Relaxed structures from a DFT study of these cases:
- an As dangling bond (backed by two Ga and one In) with added OH near the interface of Al2O3 on In0.5Ga0.5As(110)
- an As dangling bond (backed by two Ga and one In) near the interface of Al2O3 on In0.5Ga0.5As(110)

They can include metastable forms and reference structures, such as a clean host or a free molecule. Learned potentials proposed many of the starting structures, and made any amorphous part.

A periodic cell (Al60As54Ga30H4In24O91, net moment 2 μB), relaxed in r2SCAN:
263
Lattice="11.849 0 0 0 12.4576 0 0.4713 -0.3127 30.4117" pbc="T T T"
As 1.637 4.108 0.138
As 1.613 8.211 0.183
As 7.353 8.258 0.161
As 1.62 12.409 0.296
As 7.807 4.126 0.419
Ga 3.077 6.168 0.492
Ga 9.078 1.894 0.599
Ga 8.889 6.449 0.638
Ga 8.927 10.041 0.695
Ga 2.742 2.072 0.845
Ga 2.718 10.278 0.813
As 7.72 12.282 0.769
H 8.51 12.295 2.062
In 0.208 4.104 2.344
In 0.257 8.199 2.426
In 6.051 8.186 2.449
In 6.107 4.138 2.483
As 10.422 6.177 2.547
In 0.164 12.334 2.483
As 10.472 2.004 2.61
As 4.441 2.093 2.611
As 4.424 6.139 2.585
As 4.396 10.231 2.602
As 10.43 10.224 2.625
In 5.832 12.376 2.67
Ga 8.989 1.983 4.634
As 1.676 4.087 4.572
As 7.65 4.071 4.612
Ga 9.021 6.152 4.621
As 1.725 8.188 4.613
As 7.618 8.206 4.578
Ga 8.98 10.28 4.64
As 1.715 12.366 4.621
Ga 3.048 2.022 4.682
Ga 3.111 6.122 4.657
Ga 3.058 10.275 4.684
As 7.588 12.366 4.654
As 10.344 1.973 6.722
In 6.048 4.052 6.703
In 11.943 4.053 6.664
As 4.439 6.117 6.734
As 10.348 6.13 6.715
In 6.038 8.192 6.68
In 11.944 8.205 6.662
As 4.445 10.277 6.725
As 10.348 10.289 6.699
In 0.104 12.365 6.687
As 4.422 1.99 6.75
In 6.024 12.371 6.758
Ga 3.039 1.985 8.815
Ga 8.992 1.972 8.814
As 1.663 4.048 8.781
As 7.627 4.041 8.806
Ga 3.041 6.121 8.772
Ga 8.988 6.123 8.796
As 1.678 8.2 8.757
As 7.627 8.198 8.776
Ga 3.052 10.272 8.767
Ga 8.988 10.279 8.765
As 1.688 12.354 8.781
As 7.625 12.357 8.832
As 4.424 6.103 10.819
In 11.942 8.189 10.849
As 4.437 10.263 10.81
As 10.336 10.273 10.833
In 6 -0.093 10.895
In 11.947 -0.108 10.867
As 4.397 1.969 10.902
As 10.332 1.962 10.921
In 6.016 4.029 10.882
In 11.943 4.034 10.892
As 10.34 6.109 10.886
In 6.02 8.176 10.852
Ga 8.89 10.277 12.838
Ga 3.1 6.097 12.889
As 1.721 8.168 12.901
Ga 3.099 10.241 12.87
As 1.727 12.322 12.933
As 7.541 -0.096 13.018
Ga 3.075 1.964 13.013
Ga 8.918 1.963 12.984
As 1.712 4.034 12.968
As 7.567 4.041 13.007
Ga 8.958 6.098 12.957
As 7.582 8.167 12.959
As 10.283 10.22 14.823
In 11.91 8.191 14.933
As 4.45 10.247 14.924
In 11.852 12.291 14.897
As 10.403 1.99 15.021
As 4.395 6.09 14.989
As 10.359 6.078 15.002
In 12.026 4.057 15.095
In 6.007 8.148 15.076
In 6.009 -0.105 15.207
As 4.396 1.987 15.16
In 6.043 4.013 15.181
Ga 2.667 6.377 16.74
Ga 2.865 10.182 16.779
Ga 8.931 10.111 16.861
As 1.588 -0.121 16.959
As 7.87 -0.118 17.106
Ga 2.786 2.027 17.068
As 7.865 3.785 17.117
Ga 9.018 5.949 17.089
As 7.569 8.021 17.216
As 1.285 8.323 17.162
As 1.517 4.236 17.337
Ga 9.693 1.838 17.399
H 3.779 10.159 18.057
O 3.721 6.591 18.322
O 10.316 10.068 18.262
O 10.867 2.934 18.476
O 10.411 0.591 18.936
O 3.381 1.506 18.902
O 10.042 5.639 18.859
Al 11.021 11.452 19.094
O 5.269 3.989 19.219
Al 11.415 4.546 19.18
Al 2.122 0.168 19.329
Al 4.12 5.268 19.412
O 5.875 11.822 19.548
H 8.223 2.473 19.554
Al 3.938 7.838 19.57
O 5.221 9.044 19.553
Al 7.078 8.555 19.67
Al 9.812 9.181 19.719
O 0.776 11.205 19.715
O 8.817 7.777 19.827
O 8.035 10.037 19.806
Al 11.134 1.93 19.973
Al 4.089 2.688 20.045
O 1.036 1.382 20.243
O 2.968 4.161 20.204
Al 9.03 6.132 20.242
Al 4.836 10.664 20.232
O 3.153 11.283 20.239
O 2.342 8.362 20.304
O 8.204 2.872 20.437
O 0.785 5.7 20.378
Al 6.58 3.867 20.532
O 7.399 5.517 20.493
O 4.663 6.537 20.524
Al 1.874 10.097 20.489
O 11.357 8.593 20.634
Al 6.188 0.568 20.686
O 5.744 2.25 20.779
O 10.978 3.693 20.773
O 10.191 10.81 20.756
Al 0.835 7.399 20.869
Al 8.426 11.175 21.027
O 7.905 0.383 21.103
O 6.81 8.007 21.414
Al 1.818 4.649 21.467
O 10.501 1.279 21.58
O 3.426 2.074 21.644
Al 6.081 6.342 21.591
Al 1.75 1.794 21.791
Al 8.778 1.692 21.941
O 9.868 6.034 21.854
O 5.13 0.264 22.017
O 5.713 4.538 22.001
Al 11.268 9.99 21.987
O 5.067 10.171 22.008
O 1.236 9.974 22.136
Al 10.199 4.292 22.26
O 1.16 3.283 22.482
O 7.867 10.504 22.54
Al 6.536 9.301 22.568
O 2.755 5.469 22.701
O 0.63 7.099 22.683
Al 4.816 1.916 22.83
O 8.741 3.32 22.778
Al 11.226 0.523 23.017
O 1.251 0.555 22.957
Al 10.69 7.194 23.008
O 5.275 6.658 23.142
O 10.468 8.921 23.16
Al 4.728 11.522 23.201
O 11.021 11.292 23.279
Al 4.534 5.034 23.386
O 8.96 0.589 23.576
O 11.179 4.505 23.7
Al 1.976 9.635 23.704
O 6.422 1.947 23.798
O 2.924 8.173 23.829
O 4.255 3.379 23.926
Al 2.042 6.599 23.892
O 4.05 0.737 24.125
Al 7.459 3.367 24.118
O 3.233 10.841 24.096
Al 7.957 11.569 24.066
O 6.212 11.679 24.148
Al 0.478 3.084 24.247
O 6.157 8.784 24.189
O 11.132 1.718 24.304
Al 2.283 0.621 24.419
Al 4.578 7.675 24.379
O 10.153 6.781 24.63
Al 10.711 10.093 24.59
O 6.62 4.719 24.757
O 2.034 2.286 24.928
O 3.706 6.026 24.918
O 0.698 9.708 24.887
O 8.89 10.374 24.979
Al 9.485 1.452 25.106
Al 5.894 0.668 25.192
Al 11.263 5.397 25.258
O 8.693 3.019 25.373
O 0.961 6.421 25.371
Al 3.695 2.809 25.479
O 7.687 0.427 25.822
O 12.09 3.885 25.836
Al 6.565 8.541 25.895
Al 3.314 11.053 25.916
O 2.037 -0.178 25.969
O 7.523 7.02 26.046
O 4.835 8.211 26.113
Al 9.275 7.056 26.155
O 5.003 1.84 26.293
O 4.912 11.507 26.28
Al 6.784 5.362 26.364
O 10.79 10.305 26.384
O 3.021 4.007 26.687
Al 3.811 5.636 26.66
Al 0.668 9.955 26.747
O 10.04 1.476 26.794
O 10.214 5.68 26.753
O 2.528 9.741 26.798
Al 8.993 10.124 26.78
O 7.141 9.851 26.918
Al 8.946 3.114 27.146
Al 1.204 6.836 27.126
Al 1.346 3.688 27.198
O 5.366 5.554 27.25
O 9.437 8.388 27.291
O 2.911 6.997 27.425
O 7.717 4.379 27.526
Al 3.751 8.598 27.492
Al 7.914 0.372 27.606
O 12.16 8.286 27.572
Al 1.752 0.354 27.735
Al 5.748 10.772 27.661
O 0.929 1.999 27.756
O 0.765 5.282 27.931
O 0.508 11.493 27.926
O 9.078 11.517 27.934
Al 4.945 1.243 28.036
O 6.285 -0.079 28.233
O 3.373 0.583 28.211
Al 11.063 1.882 28.159
O 7.988 2.014 28.194
O 10.384 3.529 28.293
Al 10.877 5.222 28.334
O 4.736 9.623 28.468
Al 10.674 8.268 28.606
Al 10.726 11.505 28.738
Al 6.92 3.337 28.846
O 5.395 2.593 29.007
O 10.522 6.615 29.343
O 10.686 0.744 29.44
O 10.577 9.839 29.462
H 4.636 5.867 29.781

A periodic cell (Al60As54Ga30H4In24O91, charge -2), relaxed in r2SCAN:
263
Lattice="11.849 0 0 0 12.4576 0 0.4713 -0.3127 30.4117" pbc="T T T"
As 1.68 4.136 0.13
As 1.644 8.231 0.175
As 7.364 8.266 0.173
As 1.668 12.445 0.277
As 7.807 4.136 0.443
Ga 3.117 6.197 0.488
Ga 9.082 1.897 0.609
Ga 8.898 6.453 0.64
Ga 8.946 10.036 0.704
Ga 2.81 2.109 0.819
Ga 2.759 10.3 0.776
As 7.735 12.282 0.784
H 8.541 12.297 2.066
In 0.251 4.129 2.337
In 0.292 8.222 2.423
In 6.134 4.171 2.518
As 10.453 6.198 2.533
In 6.077 8.217 2.466
In 0.209 12.364 2.468
As 10.507 2.029 2.592
As 4.476 2.122 2.612
As 4.451 6.172 2.588
As 4.421 10.263 2.583
As 10.469 10.252 2.614
In 5.863 12.402 2.691
Ga 9.034 2.022 4.623
As 1.711 4.124 4.566
As 7.691 4.11 4.624
Ga 9.066 6.189 4.621
As 1.754 8.224 4.611
As 7.662 8.246 4.575
Ga 9.026 10.32 4.64
As 1.748 12.403 4.613
Ga 3.085 2.06 4.684
Ga 3.144 6.162 4.662
Ga 3.091 10.311 4.672
As 7.629 12.406 4.657
In 0.149 -0.043 6.695
As 4.465 2.038 6.743
As 10.388 2.022 6.694
In 0.138 4.102 6.669
In 6.09 4.102 6.724
As 4.481 6.169 6.726
As 10.39 6.178 6.708
In 6.085 8.242 6.686
In 0.137 8.253 6.678
As 4.486 10.325 6.701
As 10.392 10.339 6.695
In 6.068 -0.04 6.772
As 1.735 -0.045 8.778
As 7.668 -0.04 8.833
Ga 3.092 2.042 8.825
Ga 9.038 2.032 8.79
As 1.717 4.11 8.768
As 7.667 4.101 8.815
Ga 3.091 6.184 8.776
Ga 9.037 6.18 8.805
As 1.723 8.262 8.762
As 7.678 8.258 8.768
Ga 3.102 10.332 8.756
Ga 9.037 10.343 8.775
As 4.474 6.18 10.809
As 4.489 10.335 10.78
As 10.381 10.342 10.835
In 6.056 -0.025 10.925
In 11.996 -0.038 10.881
As 4.449 2.036 10.901
As 10.385 2.036 10.856
In 6.065 4.103 10.919
In 11.997 4.101 10.889
As 10.394 6.18 10.88
In 6.073 8.249 10.856
In 11.995 8.265 10.878
As 1.757 -0.064 12.947
Ga 8.986 2.061 12.928
As 1.787 4.111 12.935
Ga 3.144 6.183 12.89
As 1.772 8.264 12.925
Ga 3.158 10.341 12.857
Ga 8.929 10.368 12.857
As 7.603 0.005 13.021
Ga 3.133 2.021 13.035
As 7.61 4.126 13.027
Ga 9.012 6.179 12.968
As 7.628 8.242 12.951
As 4.601 10.407 14.833
In 11.833 -0.084 14.908
As 10.464 2.096 14.891
As 10.274 10.306 14.864
In 12.053 4.138 15.021
As 4.429 6.128 14.978
As 10.423 6.188 15.007
In 11.952 8.332 14.981
In 6.006 8.217 15.055
As 4.474 2.041 15.157
In 6.229 0.025 15.344
In 6.129 4.077 15.262
Ga 2.669 6.419 16.706
Ga 3.067 10.337 16.715
As 1.633 -0.088 16.904
Ga 8.9 10.321 16.936
Ga 2.813 2.038 17.035
Ga 8.971 5.963 17.023
Ga 9.389 2.152 17.108
As 7.595 8.094 17.142
As 1.465 8.483 17.146
As 1.498 4.253 17.296
As 7.862 0.092 17.416
As 7.682 3.958 17.364
H 4.059 10.493 17.93
O 3.645 6.552 18.338
O 10.33 10 18.267
O 10.754 2.854 18.408
O 10.026 5.598 18.832
O 3.36 1.449 18.892
O 10.397 0.471 19.103
Al 11.343 4.446 19.073
O 5.114 3.975 19.204
Al 10.947 11.359 19.212
Al 2.066 0.138 19.286
Al 3.955 5.213 19.427
H 8.262 2.396 19.616
Al 3.854 7.77 19.598
Al 7.038 8.415 19.598
O 5.13 8.967 19.56
O 8.041 9.859 19.634
Al 9.744 9.091 19.694
O 0.763 11.169 19.713
O 8.77 7.658 19.842
Al 11.094 1.849 19.914
Al 4.041 2.645 20.025
O 6.203 11.472 20.036
O 1.035 1.354 20.235
O 2.836 4.072 20.209
Al 8.995 6.017 20.219
O 3.168 11.232 20.223
O 2.296 8.339 20.347
Al 4.806 10.531 20.342
Al 6.533 3.798 20.39
O 0.768 5.707 20.393
O 8.21 2.836 20.479
O 7.339 5.447 20.514
Al 1.849 10.078 20.505
O 5.734 2.16 20.554
O 4.535 6.457 20.561
O 11.009 3.662 20.718
O 11.296 8.533 20.651
Al 6.206 0.546 20.79
O 10.043 10.706 20.757
Al 8.077 11.134 20.77
Al 0.792 7.379 20.893
O 7.912 0.379 21.209
O 6.704 7.926 21.365
Al 1.704 4.6 21.461
O 10.537 1.324 21.644
Al 6.005 6.238 21.562
O 3.429 2.073 21.675
Al 1.739 1.756 21.783
O 9.845 5.962 21.844
O 5.595 4.417 21.943
Al 8.813 1.677 21.956
Al 11.164 9.951 21.961
O 5.103 0.287 22.087
O 1.168 9.949 22.136
O 4.947 10.1 22.123
Al 10.228 4.231 22.228
O 7.747 10.416 22.395
O 1.123 3.217 22.512
Al 6.449 9.196 22.539
O 2.667 5.413 22.704
O 0.581 7.079 22.711
O 8.777 3.289 22.807
Al 4.757 1.92 22.914
O 1.246 0.517 22.967
Al 11.218 0.492 23.037
Al 10.634 7.152 22.987
O 5.227 6.567 23.136
O 10.418 8.879 23.177
Al 4.41 4.976 23.305
O 10.984 11.257 23.266
Al 4.721 11.52 23.273
O 8.934 0.54 23.615
O 11.174 4.455 23.699
Al 1.938 9.617 23.689
O 6.413 1.97 23.819
O 2.89 8.149 23.824
Al 1.983 6.577 23.891
Al 7.97 11.458 23.857
O 4.223 3.366 23.99
Al 7.513 3.36 24.125
O 3.17 10.852 24.116
O 4.025 0.731 24.184
O 6.138 8.699 24.181
O 6.253 11.695 24.178
Al 0.443 3.02 24.27
Al 2.254 0.567 24.44
O 11.118 1.636 24.374
Al 4.538 7.606 24.372
O 10.104 6.724 24.616
Al 10.69 10.064 24.573
O 6.709 4.716 24.762
O 3.634 5.999 24.91
O 0.672 9.678 24.892
O 8.852 10.356 24.93
O 2.004 2.233 24.972
Al 6.008 0.723 25.191
Al 9.436 1.371 25.162
Al 11.225 5.353 25.248
O 8.718 2.988 25.404
O 0.914 6.391 25.38
Al 3.668 2.742 25.521
O 7.69 0.525 25.922
O 12.054 3.85 25.852
Al 6.529 8.495 25.893
Al 3.27 11.013 25.938
O 1.99 -0.221 25.999
O 7.495 6.991 26.088
Al 9.246 7.027 26.142
O 4.8 8.163 26.11
O 5.025 1.809 26.316
O 4.875 11.402 26.293
Al 6.777 5.318 26.374
O 10.753 10.307 26.364
Al 3.775 5.597 26.641
O 2.996 3.964 26.708
Al 0.633 9.934 26.742
Al 8.954 10.116 26.741
O 10.022 1.437 26.849
O 10.186 5.658 26.756
O 2.49 9.698 26.821
O 7.117 9.81 26.907
Al 1.172 6.809 27.122
Al 8.926 3.063 27.179
Al 1.318 3.659 27.203
O 5.332 5.496 27.222
O 9.419 8.376 27.261
O 2.881 6.955 27.428
Al 3.723 8.556 27.494
O 7.686 4.325 27.556
O 12.127 8.263 27.568
Al 7.893 0.353 27.676
Al 5.725 10.716 27.665
Al 1.725 0.324 27.756
O 0.913 1.977 27.792
O 0.739 5.257 27.939
O 0.478 11.459 27.944
O 9.045 11.476 27.946
Al 4.94 1.199 28.044
O 3.357 0.567 28.189
Al 11.05 1.86 28.191
O 6.257 -0.133 28.256
O 7.997 1.983 28.294
O 10.368 3.508 28.322
Al 10.852 5.202 28.331
O 4.724 9.557 28.487
Al 10.636 8.251 28.587
Al 10.695 11.48 28.738
Al 6.904 3.303 28.89
O 5.386 2.533 29.05
O 10.499 6.601 29.336
O 10.679 0.711 29.464
O 10.563 9.813 29.46
H 4.684 5.896 29.783

A periodic cell (Al60As54Ga30H4In24O91, charge -1, net moment 1 μB), relaxed in r2SCAN:
263
Lattice="11.849 0 0 0 12.4576 0 0.4713 -0.3127 30.4117" pbc="T T T"
As 1.656 4.112 0.133
As 1.63 8.213 0.178
As 7.365 8.254 0.164
As 1.64 12.414 0.29
As 7.812 4.121 0.424
Ga 3.097 6.173 0.489
Ga 9.087 1.887 0.598
Ga 8.899 6.442 0.636
Ga 8.942 10.034 0.696
Ga 2.768 2.077 0.833
Ga 2.738 10.281 0.8
As 7.733 12.276 0.774
H 8.527 12.291 2.064
In 0.23 4.109 2.34
In 0.276 8.203 2.424
In 6.123 4.145 2.494
As 10.439 6.18 2.54
In 6.068 8.192 2.453
In 0.186 12.34 2.479
As 10.491 2.009 2.599
As 4.458 2.1 2.607
As 4.441 6.147 2.583
As 4.413 10.237 2.592
As 10.45 10.23 2.62
In 5.848 12.382 2.673
Ga 9.011 1.996 4.624
As 1.696 4.099 4.566
As 7.67 4.083 4.614
Ga 9.043 6.164 4.619
As 1.742 8.199 4.609
As 7.64 8.219 4.576
Ga 9.002 10.293 4.638
As 1.734 12.378 4.618
As 7.608 12.379 4.65
Ga 3.069 2.035 4.68
Ga 3.131 6.136 4.657
Ga 3.076 10.286 4.677
As 4.443 2.009 6.745
As 10.368 1.991 6.702
In 0.117 4.073 6.663
In 6.07 4.071 6.71
As 4.46 6.136 6.729
As 10.369 6.147 6.71
In 0.116 8.222 6.665
In 6.062 8.211 6.683
As 4.466 10.295 6.713
As 10.371 10.307 6.695
In 0.127 12.382 6.69
In 6.046 -0.069 6.758
As 1.711 -0.08 8.779
As 7.648 -0.075 8.823
Ga 3.064 2.009 8.818
Ga 9.015 1.997 8.792
As 1.69 4.075 8.772
As 7.646 4.065 8.808
Ga 3.066 6.148 8.773
Ga 9.012 6.145 8.798
As 1.7 8.226 8.755
As 7.653 8.223 8.772
Ga 3.076 10.297 8.759
Ga 9.013 10.306 8.768
As 4.451 6.138 10.812
As 4.462 10.293 10.793
As 10.358 10.302 10.834
In 6.026 -0.063 10.895
In 11.972 -0.077 10.874
As 4.42 1.997 10.9
As 10.359 1.994 10.876
In 6.037 4.059 10.897
In 11.968 4.065 10.886
As 10.363 6.14 10.882
In 6.048 8.209 10.854
In 11.967 8.219 10.857
Ga 8.903 10.321 12.841
As 1.74 -0.102 12.942
Ga 8.949 2.021 12.935
As 1.755 4.073 12.943
Ga 3.136 6.137 12.895
As 1.748 8.207 12.903
Ga 3.118 10.287 12.855
As 7.569 -0.045 13.005
Ga 3.106 1.991 13.025
As 7.58 4.082 13.014
Ga 8.979 6.132 12.959
As 7.602 8.203 12.959
As 10.286 10.255 14.832
In 11.853 -0.135 14.916
As 10.455 2.034 14.908
In 11.928 8.239 14.94
As 4.493 10.3 14.883
In 12.05 4.11 15.048
As 4.426 6.091 14.992
As 10.376 6.127 15.004
In 6.004 8.177 15.071
In 6.063 -0.06 15.23
As 4.436 2.03 15.161
In 6.131 4.036 15.248
Ga 2.673 6.389 16.724
Ga 2.929 10.237 16.752
As 1.613 -0.104 16.938
Ga 8.929 10.176 16.882
As 7.969 0.011 17.072
Ga 2.801 2.035 17.06
Ga 9.486 2.325 17.137
Ga 8.99 5.964 17.064
As 1.346 8.376 17.149
As 7.576 8.076 17.194
As 1.505 4.242 17.317
As 7.671 3.956 17.387
H 3.874 10.274 18.005
O 3.681 6.574 18.338
O 10.306 10.038 18.281
O 10.797 2.92 18.432
O 3.36 1.49 18.901
O 10.043 5.647 18.855
O 10.37 0.514 19.07
Al 10.996 11.42 19.138
O 5.167 3.974 19.235
Al 11.384 4.518 19.151
Al 2.092 0.154 19.316
Al 4.03 5.247 19.438
O 5.187 9.022 19.549
H 8.268 2.468 19.584
Al 3.91 7.816 19.585
O 5.878 11.797 19.557
Al 7.054 8.538 19.655
Al 9.787 9.148 19.728
O 0.77 11.17 19.703
O 8.783 7.751 19.835
O 8.014 10.017 19.803
Al 11.082 1.876 19.928
Al 4.054 2.67 20.049
O 1.016 1.366 20.232
O 2.889 4.122 20.218
Al 9.008 6.102 20.23
Al 4.819 10.648 20.218
O 3.141 11.268 20.239
O 2.321 8.346 20.318
O 0.76 5.692 20.384
O 8.201 2.845 20.474
Al 6.555 3.846 20.466
O 7.373 5.499 20.509
O 4.606 6.511 20.547
Al 1.864 10.082 20.495
Al 6.184 0.554 20.684
O 5.729 2.228 20.742
O 10.975 3.671 20.744
O 11.33 8.553 20.654
O 10.167 10.748 20.788
Al 0.817 7.38 20.877
Al 8.412 11.157 21.017
O 7.891 0.358 21.135
O 6.767 7.982 21.4
Al 1.752 4.624 21.474
O 10.503 1.302 21.624
Al 6.053 6.307 21.581
O 3.41 2.053 21.657
Al 1.725 1.772 21.779
O 9.852 6.003 21.849
Al 8.774 1.678 21.945
O 5.136 0.262 22.028
O 5.663 4.502 21.973
Al 11.251 9.954 22.002
O 5.052 10.164 22.006
O 1.22 9.955 22.142
Al 10.196 4.257 22.242
O 1.132 3.249 22.496
O 7.851 10.469 22.532
Al 6.511 9.275 22.553
O 2.714 5.44 22.702
O 0.611 7.079 22.694
Al 4.81 1.909 22.83
O 8.747 3.297 22.8
O 1.242 0.536 22.961
Al 11.214 0.505 23.031
Al 10.667 7.165 23.001
O 5.257 6.62 23.144
O 10.458 8.893 23.186
Al 4.728 11.515 23.202
Al 4.48 5.009 23.339
O 11.013 11.268 23.289
O 8.95 0.557 23.595
O 11.166 4.478 23.696
Al 1.968 9.621 23.704
O 6.419 1.942 23.808
O 2.91 8.155 23.827
O 4.25 3.367 23.934
Al 2.018 6.583 23.894
Al 7.954 11.53 24.038
O 4.045 0.727 24.133
Al 7.474 3.353 24.125
O 3.228 10.825 24.095
O 6.14 8.759 24.18
O 6.213 11.668 24.16
O 11.127 1.677 24.343
Al 0.458 3.053 24.252
Al 2.277 0.608 24.417
Al 4.562 7.645 24.375
O 10.13 6.749 24.626
Al 10.705 10.075 24.599
O 6.659 4.709 24.766
O 2.025 2.269 24.941
O 3.676 6.01 24.913
O 0.695 9.693 24.895
O 8.88 10.355 24.984
Al 9.468 1.414 25.126
Al 5.912 0.674 25.185
Al 11.243 5.373 25.251
O 8.696 2.993 25.392
O 0.94 6.402 25.374
Al 3.69 2.787 25.481
O 7.68 0.432 25.847
O 12.072 3.866 25.838
Al 6.552 8.524 25.887
Al 3.307 11.035 25.912
O 2.031 -0.196 25.968
O 7.512 7.009 26.058
O 4.824 8.189 26.11
Al 9.263 7.038 26.152
O 5.005 1.826 26.299
O 4.901 11.478 26.291
Al 6.783 5.343 26.37
O 10.783 10.293 26.393
Al 3.801 5.618 26.649
O 3.014 3.988 26.688
Al 0.664 9.94 26.749
O 10.025 1.442 26.818
O 10.203 5.664 26.756
O 2.522 9.725 26.803
Al 8.98 10.106 26.783
O 7.13 9.829 26.919
Al 1.194 6.816 27.123
Al 8.935 3.09 27.16
Al 1.339 3.669 27.189
O 5.354 5.532 27.241
O 9.432 8.37 27.289
O 2.901 6.977 27.423
O 7.707 4.359 27.541
Al 3.743 8.578 27.491
Al 7.907 0.356 27.623
O 12.156 8.269 27.573
Al 1.748 0.341 27.728
Al 5.74 10.749 27.666
O 0.924 1.984 27.759
O 0.759 5.262 27.93
O 0.507 11.479 27.929
O 9.065 11.494 27.945
Al 4.943 1.224 28.036
O 6.277 -0.102 28.245
O 3.366 0.575 28.208
Al 11.06 1.864 28.164
O 7.982 1.996 28.221
O 10.379 3.511 28.3
Al 10.871 5.204 28.332
O 4.731 9.595 28.475
Al 10.668 8.252 28.602
Al 10.722 11.489 28.732
Al 6.912 3.32 28.86
O 5.389 2.569 29.021
O 10.523 6.599 29.342
O 10.69 0.724 29.446
O 10.581 9.823 29.459
H 4.658 5.873 29.78
